First-principles data

1. TiMnO₄ [No. 109]: r²SCAN+U D_calc 4.68 g/cc
2. Al₂ZnTe₄ [No. 7]: r²SCAN+rVV10 D_calc 4.89 g/cc, energy relative to competing phases 7 meV atom⁻¹, cohesion energy 3.29 eV/atom; vs measured: Al2ZnTe4 (defect chalcopyrite, I-4): density = 4.95 g/cm³ (structure uncertain)
3. CsAs₄O₆F [No. 1]: rev-vdW-DF2 D_calc 4.06 g/cc, energy relative to competing phases 38 meV atom⁻¹
4. FePO4 [Fddd]: DFT (r2SCAN) D_calc 1.80 g/cc, energy relative to competing phases 35 meV atom⁻¹, cohesion energy 5.31 eV/atom; vs measured: FePO4 (α, P3121): density = 3.05 g/cm³
5. LuLiS₂ [No. 166]: DFT (r2SCAN) D_calc 5.26 g/cc, energy relative to competing phases -73 meV atom⁻¹, cohesion energy 5.05 eV/atom
6. MnV2O5 [C2/c]: r²SCAN+U D_calc 4.64 g/cc, energy relative to competing phases 17 meV atom⁻¹
7. RuFe₄Zr [No. 216]: DFT (r2SCAN) D_calc 8.33 g/cc, energy relative to competing phases 108 meV atom⁻¹, cohesion energy 5.24 eV/atom, D(E_F) 0.52 per eV per atom
8. MnNi₂S₃ [No. 164]: r²SCAN+rVV10 D_calc 4.78 g/cc, energy relative to competing phases 95 meV atom⁻¹, cohesion energy 4.36 eV/atom, D(E_F) 0.49 per eV per atom